{"compound": "α-Si3N4", "system": "O_i", "method": "DFT-r2SCAN", "distance between O and its nearest neighbor N in the +1 charge state [Å]": 1.40, "distance between O and its nearest neighbor Si in the -2 charge state [Å]": 1.73}
{"compound": "Ru(0001), with a full layer of H in fcc hollows", "system": "Si atom (in C7H20NSi, which has no bond to the surface; bonded to 3 C and N) of reacted SiMe3(NEt2) (turned into C7H20NSi (with H from the slab, with no bond to the surface)), coverage 0.99 per nm²", "method": "r²SCAN ΔSCF on r²SCAN+rVV10 geometries", "remark": "not checked against measurements; other products may be lower", "initial-state part of the Si 2p3/2 shift (relative to Si bonded to N and 3 C in gaseous SiMe3(NEt2), after adding the adsorbate-free surface's work function) [eV]": 3.27}
{"compound": "amorphous HfO2 on amorphous InGaZn4O7", "system": "model's 2 O atoms bonded to two Zn, one Ga and one Hf in the amorphous InGaZn4O7 in a stack", "method": "PBEsol on HSE06 geometries", "remark": "atoms' shifts narrowly missed their lab check; one small model of the interface", "mean initial-state O 1s core-level shift (CLS), referenced to the average BE inside the a-InGaZn4O7 [eV]": 0.00, "minimum initial-state ΔBE(O 1s) vs. mean line in the a-InGaZn4O7 interior [eV]": -0.05, "maximum initial-state O 1s core-level shift relative to the mean line inside the amorphous InGaZn4O7 [eV]": 0.06}
{"compound": "a free-standing (100) film of 6 cation layers cut from monoclinic (P21/c) ZrO2", "system": "with 2 HCl taken up on each face per 28 Å² cell", "method": "r²SCAN+rVV10", "remark": "the same calculation in HSE06 missed its lab check; sensitive to the arrangement of H; the k-mesh can miss a band edge", "mean bulk-based ionization potential (IP) of the top and bottom surfaces [eV]": 8.64}